crystal, space group, system, functional, remark, result
otherwise clean Si(001)-2×1 in which one P atom sits in the nearest like top site that has no bond to the site, -, "reaction PH2* → PH* + H* (decomposition of an adsorbed fragment; the group's H moves to a surface Si atom that is two bonds from its site, and its P atom bonds to a surface Si atom that is bonded to its site) at the two atoms of one dimer (Si-PH2 and Si-H), lateral cell area of 2.36 nm²", RPBE//r²SCAN+rVV10, r2SCAN+rVV10 missed its lab check on barriers; a bare dimer is flat rather than buckled in some state; a structure isn't fully relaxed; its electronic state is in doubt, activation barrier 1.02 eV; reverse barrier 0.85 eV
wurtzite-structure AlN with 33.3% of its cation sites occupied by Gd, -, "(0001)-oriented film at 0% epitaxial strain, biaxial, one Al32Gd16N48 special quasirandom structure, uniform switching through the hexagonal layered (h-BN-type) phase", DFT (LDA), the same calculation in r2SCAN+rVV10 missed its lab check; real films switch at far lower fields, intrinsic coercive field from the path's steepest slope (forward) 31.8 MV/cm; intrinsic coercive field from the path's steepest slope (backward) 32.3 MV/cm
otherwise H-terminated Si(001)-2×1, -, "band of the antisymmetric Si-Cl stretch of Cl bonded to Si (one mode per cell) at the reacting site after the step SiCl2(g) → SiCl2* (at the two atoms of one dimer (bare Ge and bare Ge)), A_cell = 2.4 nm²", rev-vdW-DF2, the product may have lower forms, mean length of the stretching bonds 2.069 Å
gas-phase reaction AlI → Al + I, -, -, a collision-limit estimate on CCSD(T)//PBE0-D3(BJ) with Lindemann falloff, not checked against measurements, "log10 of an upper bound on the rate constant in s⁻¹ (300 °C, in 100 Pa of N2) -24.9"
post-reactive complex for Al(CH3)3 + SiCl(OSiH3)3 → Al(CH3)2Cl + Si(CH3)(OSiH3)3 (gas phase), -, singlet; second reactant: a molecular model of a chloride; surface modeled: silica, PW6B95-D3(BJ)//ωB97X-D3(BJ), not checked against measurements, enthalpy at 298 K relative to the separated reactants -167.1 kJ/mol
the gas-phase dissociative ionization e⁻ + iPr-fmd → (CH3)2CHNCHNC(CH3)2⁺ + H + 2 e⁻, -, "parent molecule: the neutral radical of the N,N'-diisopropylformamidinato ligand", r²SCAN-D4//ωB97X-D3(BJ), not checked against measurements, thermochemical threshold energy at 0 K 9.33 eV
the gas-phase dissociative ionization e⁻ + AlCl2(OiPr) → AlCl2⁺ + OiPr + 2 e⁻, -, -, ωB97M-V//ωB97X-D3(BJ), not checked against measurements, thermochemical threshold energy at 0 K 12.67 eV
ZrN, Fm-3m, -, PBEsol on rescaled r²SCAN geometries, not checked against measurements, bulk ballistic conductance per area at 300 K (along [110]) 1.14 ×10¹⁵ S/m²
amorphous 1:3:2 indium-gallium-zinc oxide, -, "In atom (bonded to 5 O at 2.08 to 2.30 Å), defect-free quenched configuration #5", LAK on r²SCAN geometries, "such values missed their lab check, which had only other elements; a learned potential made the glass; the sign means little, as η is near 1", quadrupole coupling C_Q of ¹¹⁵In -270 MHz
an N vacancy in a stack of amorphous HfO2 between TiN(111) electrodes with 5.2 more O per nm², -, "3.6 Å inside the electrode from interface 1, at a site bonded to 6 Ti, 8.6×10¹³ per cm²", DFT-r2SCAN, one site in one model; the oxide holds a little charge at the Fermi level; only its sign was checked against measurements, shift of the electron barrier (positive if the effective work function rises) -0.01 eV
hydroxylated monoclinic ZrO2(-111) with 4.5 bridging OH nm⁻², -, "reaction O-H* + HfCl4 → O-HfCl3* + HCl at a full inhibitor layer of (dimethylamino)trimethylsilane (bound by SiMe3(NMe2) + H* → SiC3H9* + C2H7N; 3.0 per nm²), at a gas pressure of 10 Pa, in a 1.33 nm² simulation cell", transition-state theory on HSE06-D3(BJ)//r²SCAN+rVV10, "not checked against measurements; a higher saddle may lie on the way; from a constrained structure, not a true saddle; the separated products may be too high; the true top may be higher; with estimated vibrations", "log10 of the net rate per site in s⁻¹, ignoring competing reactions (150 °C) -17.7; log10 of the net rate per site in s⁻¹, ignoring competing reactions (250 °C) -13.9; log10 of the net rate per site in s⁻¹, ignoring competing reactions (350 °C) -11.3"
cobalt at the coincidence-lattice interface of rhodium (111) with the (0001) face of β-phase Si3N4, -, "solute on an Rh site 1.1 Å from the interface, one per 1.56 nm², 25:3 cell match, 30° rotation, Si3N4 strain 2% and 2%", DFT-r2SCAN, "not checked against measurements; an idealized interface, with no sites tried inside the Si3N4", segregation energy from a substitutional site in bulk Rh (negative if bound) -0.30 eV
amorphous ternary oxide containing indium and gallium in a mole ratio of 1 to 5, -, "Ga atom (bonded to 4 O; 2.98 Å from the defect) at interstitial H (charge -1; as a hydroxyl; nearest metals Ga at 2.3 Å, Ga at 2.4 Å, In at 2.6 Å, Ga at 2.8 Å and Ga at 3.0 Å)", HSE06 on r²SCAN geometries, "such values missed their lab check; a learned potential made the glass; metals trap two of the electrons, and in HSE06 such forms are almost never as stable as charge +1", quadrupole coupling C_Q of ⁷¹Ga 12.0 MHz
"AlBrI3* dissociation to AlBrI2* + I* on the (110) face of the γ phase of TiAl, Al-terminated", -, -, harmonic transition-state theory on r²SCAN+rVV10//rev-vdW-DF2, the same calculation in rev-vdW-DF2 missed its lab check on barriers; the slab's lower magnetic state isn't used, "log10 of the forward rate constant in s⁻¹ (200 °C) 11.6; log10 of the forward rate constant in s⁻¹ (300 °C) 11.7; log10 of the forward rate constant in s⁻¹ (400 °C) 11.8; log10 of the backward rate constant in s⁻¹ (300 °C, per site at unit coverages) 5.6"
isolated neutral Mo–Ir diatomic system, -, "lowest-energy electronic solution found, classical scattering integral over the repulsive part of the pair potential, Ir impact on Mo at rest, energy as E_lab", scalar-relativistic r²SCAN, not checked against measurements, nuclear stopping cross section (at 300 eV) 643 eV Å²; nuclear stopping cross section (at 901 eV) 1320 eV Å²; nuclear stopping cross section (at 3003 eV) 2630 eV Å²; nuclear stopping cross section (at 9010 eV) 4430 eV Å²
the intermediate in the aqueous cleavage of the Ga-P bond of Ga(OH)2(H2O)-PH2 (a cluster model of GaP) by water, -, "3 further explicit waters, in pure water, hydrolysis; at this point: with the bond whole and no new group other than water on the metal", B3LYP-D4/C-PCM, -, Ga-P distance (bond to the leaving group) 2.804 Å
"SiOₓ (amorphous, x = 1.75, cell formula Si40O70)", -, "one H2O molecule, at the bottleneck of one simulation cell, within a ring of 7 Si and 6 O, centered 1.98 Å from the nearest atom of the unperturbed glass, shortest contact H···O 1.80 Å", transition-state theory on r²SCAN+rVV10, not checked against measurements; the glass is a bond-switching model; uncertain by an order of magnitude or more; a real film may be far more permeable, "log10 of the permeability in mol/(m s Pa) (that cell's, dilute gas, 200 °C) -20.0; log10 of the permeability in mol/(m s Pa) (that cell's, dilute gas, 400 °C) -18.6; log10 of the permeability in mol/(m s Pa) (that cell's, dilute gas, 900 °C) -17.1"
gas-phase ion-pair formation e⁻ + GaMe2(CH2Ph) → GaMe(CH2Ph)⁺ + CH3⁻ + e⁻, -, -, ωB97M-V//ωB97X-D3(BJ), not checked against measurements, thermochemical threshold energy at 0 K 8.92 eV
Rh2Si, "Pnma, orthorhombic", -, r²SCAN + defect scattering theory, not checked against measurements, "residual resistivity per at.% of excess Rh (dilute limit, with Rh on Si's site as the compensating defect) 57.2 μΩ cm"
gaseous GeHFCl⁻, -, "singlet, anion of: chlorofluorogermyl radical", ωB97X-D3(BJ), -, zero-point energy 0.260 eV
amorphous Al2O3 film surface with an areal OH density of 7.2/nm², -, "reaction O-H* + Si2H6 → O-SiH2(SiH3)* + H2, at a gas pressure of 10 Pa, in a 1.11 nm² simulation cell", transition-state theory on r²SCAN+rVV10, this method missed its lab check on sticking probabilities; includes a surface proton's move; one patch of a glass that a learned potential made; the slab has a lower form; with estimated vibrations, log10 of the prefactor of the reaction from the adsorbed state in s⁻¹ (250 °C) 11.0; log10 of the rate constant of the reaction from the adsorbed state in s⁻¹ (250 °C) 2.2
2H-AlN, -, point defect Ru_Al, DFT-HSE06, -, highest stable charge 2 e
clean W(110), -, "dichlorobis(cyclopentadienyl)hafnium adsorbed on a full inhibitor layer of acetic acid (bound by AcOH → C2H3O2* + ½ H2; 7.4 per nm²), slab cell with a surface area of 1.48 nm²", transition-state theory on optB88-vdW//r²SCAN+rVV10, not checked against measurements; with estimated vibrations, log10 of the rate constant of molecular desorption in s⁻¹ (150 °C) 11.1; log10 of the rate constant of molecular desorption in s⁻¹ (250 °C) 12.4
amorphous In-Ga oxide (In:Ga = 3:1), -, "O atom (bonded to 4 In at 2.13 to 2.27 Å), defect-free, quenched sample 4", DFT-r2SCAN, such values missed their lab check; a learned potential made the glass, quadrupole coupling C_Q of ¹⁷O -0.85 MHz; field-gradient asymmetry η 0.61